Simulation summary

Ac2 Al1 Fe1 O6 (space group P4/nbm, no. 125) by r²SCAN+U → mass that the first step gives off as O2 3.8 %